DFT results

Within r²SCAN+rVV10, VTaCSe$_2$ (P3m1, No. 156) is found to have an enthalpy of formation of -0.82 eV/atom.
SnBaSiS$_4$ (P2$_1$/m, No. 11) was studied in r²SCAN+rVV10 (remark: elastically unstable), where its mass density equals 3.92 g cm⁻³.
Within r²SCAN+U, CrLaF$_6$ (R$\bar{3}$m, No. 166) is found to have an energy separation between the spin-up and spin-down valence band maxima of 1.67 eV and an opposite-spin CBM relative to the overall CBM of 0.05 eV.
Within r²SCAN+rVV10, In$_3$La$_2$CaTe$_6$ (C2/m, No. 12) is found to have a product of resistivity and electron mean free path along the least favourable axis of 66.4 ×10⁻¹⁶ Ω m².
Co2PtSn4 (R-3m) was studied in r²SCAN, where its bulk modulus B$_0$ equals 104 GPa.
ScYb$_2$SbO$_6$ (P2$_1$/c, No. 14) was studied in r²SCAN, where its spectral width of the hyperbolic regime equals 0.00 eV and its avg. Im ε$_{inter}$ for λ from 800 to 2500 nm equals 4.9.
Within r²SCAN, ordered LiHf$_{0.5}$Ti$_{0.5}$PdIn (P$\bar{4}$m2, No. 115) is found to have a Li–In nearest-neighbor distance of 2.73 Å, a Li–Ti nearest-neighbor distance of 2.73 Å, a Pd–In nearest-neighbor distance of 2.76 Å, a Ti–Pd nearest-neighbor distance of 2.76 Å and a Hf–Pd nearest-neighbor distance of 2.79 Å.
Within r²SCAN+rVV10, C$_{13}$H$_{14}$N$_4$O$_3$S (P$\bar{1}$, No. 2) is found to have an energy above hull (E$_{hull}$) of 196 meV/atom, a cohesive energy E$_c$ of 4.90 eV/atom and a mass density of 1.52 g cm⁻³.